Computed values

compound	symmetry	method	remark	result
Sr3In2As4	C2/c	r2SCAN+rVV10	-	Sr RMS displacement per axis at 0 K 0.048 angstrom; In RMS displacement per axis at 0 K 0.040 angstrom; As RMS displacement per axis at 0 K 0.045 angstrom
arsenopyrite FeAsS	-	r2SCAN	-	highest polar longitudinal optical phonon frequency 484 cm-1
rhombohedral LaOF	R-3m	r2SCAN	-	La RMS displacement per axis at 298 K 0.067 angstrom; O RMS displacement per axis at 298 K 0.083 angstrom; F RMS displacement per axis at 298 K 0.095 angstrom
barium monoferrite (Fe2BaS4)	-	r2SCAN	has imaginary modes; without LO-TO splitting	top zone-centre optical mode 400 cm-1